Computed values

We ran r²SCAN on AgGaGeSe4 (I-4) (remark: without LO-TO splitting) and found that its top zone-centre optical mode is 274 cm^-1.

When Al2GaB2P5 (Cm) (uniaxially strained by +3% along [010]) is calculated with PET-OMAD-S (machine-learned potential) (remark: without LO-TO splitting), the top zone-centre optical mode is 685 cm^-1.

We ran rVV10 on ScVO2Br2 (Pmm2) and found that its density of states N(E) averaged over approximately E_F ± 0.4 eV is 0.394 states/eV per atom, its spin polarization near the Fermi level is 99.99 %, its frequency of the highest optical mode at Γ in the computed cell is 655.5 cm^-1, its largest single-site spin moment (m_max) is 1.633 μB and its alloy formation enthalpy from the Pmmn parent compounds ScOBr and VOBr is 18.49 meV/atom.

When NbMoGe4 (C2/m) is calculated with r²SCAN, the density of states N(E) averaged over approximately E_F ± 0.2 eV is 0.295 states/eV per atom, the orientationally averaged unscreened plasma frequency is 4.034 eV and the orientationally averaged ρλ figure of merit is 18.20 10⁻¹⁶ Ω m².

When Co4HfNbSi4 (Cmmm) (uniaxially strained by +0.8% along [100]) is calculated with HSE (remark: without LO-TO splitting), the top zone-centre optical mode is 542 cm^-1.

We ran r2SCAN+D3(BJ) on Sn2S3Se (C2/m) and found that its calculated E_g is 1.02 eV.

We ran GGA-PBEsol on CaMgSi (P63mc) (remark: doubtful) and found that its basal-plane ρ_e-ph at room temperature is 45.44 μΩ cm, its phonon-induced electrical resistivity in the c direction at room temperature is 78.06 μΩ cm, its electron-phonon coupling parameter is 0.122 and its electronic MFP λ_e (T = 300 K) is 19.71 nm.

When RbSbO2 (C2/c) is calculated with GGA-PBEsol, the mean atomic volume is 20.7 Å³ per atom.

When SnNiSb (F-43m) is calculated with HSE, the calculated E_g is 0.00 eV.

We ran rSCAN on Ti4AlC2S (P-6m2) and found that its mean atomic volume is 13.2 Å³ per atom.

We ran PET-OMAD-S (machine-learned potential) on CuGaGe (F-43m) and found that its polycrystalline P-wave velocity is 4.008 km/s, its isotropic aggregate V_S is 1.735 km/s and its Debye temperature from elastic wave velocities is 230.7 K.

We ran r²SCAN on Au2TlBiCl6 (R-3) (remark: doubtful: it relaxed to a cell whose proportions differ from the given one's by over 8%) and found that its orientationally averaged effective hole mass (harmonic average) is 1.821 m_0 and its frequency of the highest optical mode at Γ in the computed cell is 266.5 cm^-1.

When CsIrSe2 (P-3m1) is calculated with SevenNet-l3i5 (machine-learned potential), the shear modulus (VRH average) is 22.99 GPa, the Young's modulus (Voigt–Reuss–Hill average) is 60.46 GPa, the single-crystal elastic constant C11 is 86.32 GPa, the single-crystal elastic constant C12 is 33.86 GPa, the single-crystal elastic constant C13 is 37.46 GPa and the single-crystal elastic constant C33 is 101.0 GPa.

We ran r²SCAN on LaIr2Ga2 (I4/mmm) and found that its density of states N(E) averaged over approximately E_F ± 0.2 eV is 0.422 states/eV per atom, its orientationally averaged unscreened plasma frequency is 4.468 eV, its ab-plane unscreened plasma frequency is 3.522 eV, its intraband plasma frequency ω_p (E ∥ c) is 5.922 eV, its orientationally averaged ρλ figure of merit is 15.62 10⁻¹⁶ Ω m² and its basal-plane ρλ is 24.07 10⁻¹⁶ Ω m².

We ran r²SCAN on YScCu2Ga2 (P-3m1) (remark: without LO-TO splitting) and found that its top zone-centre optical mode is 244 cm^-1.

We ran r²SCAN on CuAgGe2N2O2 (Pm) and found that its min. optical phonon freq. at Γ (imag. as negative) is 63.42 cm^-1.